Simulation summary

* Pb3GeO5 in I4/mcm: WC (remark: doubtful: it includes the strain energy of another functional's geometry) formation energy -1.3 eV/atom
* MgAg in R-3m: DFT-PBEsol formation energy -0.1 eV/atom; vs experiment: MgAg (B2, Pm-3m): formation enthalpy -37.6 kJ/mol
* Al<sub>2</sub>TiBi<sub>3</sub>O<sub>9</sub> in P4/mmm: vdW-DF-C09 formation energy -2.3 eV/atom
* SnNi<sub>3</sub>Sm<sub>2</sub> in P6<sub>3</sub>/mmc: DFT-PBE formation energy -0.4 eV/atom
* Ag<sub>3</sub>Ni in Cmmm: DFT-PBEsol (remark: doubtful: it includes the strain energy of another functional's geometry) formation energy 0.2 eV/atom
* Al3Ga3WO12 in R3: DFT (LDA) formation energy -2.7 eV/atom
* InScN<sub>2</sub> in Pm: DFT-PBE (remark: doubtful: it includes the strain energy of another functional's geometry) formation energy -0.7 eV/atom
* AlInO<sub>3</sub> in R-3: DFT-PBE formation energy -2.2 eV/atom
* 10H-ZnS: PET-OMat-S (machine-learned potential) formation energy -0.8 eV/atom; vs experiment: ZnS (sphalerite, F-43m): formation enthalpy -205.98 kJ/mol (298.15 K)
* Zn<sub>2</sub>CdMg<sub>2</sub>O<sub>5</sub> in R3m: DFT (LDA) (remark: doubtful: it includes the strain energy of another functional's geometry) formation energy -2.1 eV/atom
* Cd<sub>6</sub>SSe<sub>3</sub>Te<sub>2</sub> in P3m1: DFT-PBEsol formation energy -0.5 eV/atom
* TiZrMn<sub>2</sub>O<sub>6</sub> in R3: DFT-PBEsol formation energy -2.5 eV/atom
* In2Ga4AlSb7 in Imm2: DFT (r2SCAN) (remark: doubtful: it includes the strain energy of another functional's geometry) formation energy -0.2 eV/atom
* CuLuNBr in P3m1: DFT-PBEsol formation energy -1.0 eV/atom
* TiCoTlF<sub>7</sub> in Cmcm: PBE+U formation energy -3.0 eV/atom
* Bi5SbS6 in P3m1: PET-OMat-S (machine-learned potential) (remark: doubtful: it includes the strain energy of another functional's geometry) formation energy -0.2 eV/atom
* Ti2Sb in I4/mmm: DFT (LDA) (remark: doubtful: it includes the strain energy of another functional's geometry) formation energy -0.5 eV/atom
* LaRe2SiC in Cmcm: SevenNet-l3i5 (machine-learned potential) formation energy -0.5 eV/atom
* CuNbO3 in R-3c: SevenNet-0+D3(BJ) (machine-learned potential) formation energy -1.8 eV/atom
* NiBaGeO<sub>4</sub> in P2<sub>1</sub>2<sub>1</sub>2<sub>1</sub>: PBE+U formation energy -2.2 eV/atom
* AlNi<sub>2</sub>Gd<sub>2</sub>Ho<sub>4</sub> in Immm: PBE+U formation energy -0.3 eV/atom
* CsKSnCl6 in P4/nmm: DFT (LDA) (remark: doubtful: it includes the strain energy of another functional's geometry) formation energy -1.8 eV/atom
* WIr<sub>2</sub>TaO<sub>8</sub> in Cmm2: DFT-PBE (remark: doubtful: it includes the strain energy of another functional's geometry) formation energy -1.6 eV/atom
* MoNb<sub>7</sub>N<sub>8</sub> in Pmm2: PET-OMat-S (machine-learned potential) formation energy -1.0 eV/atom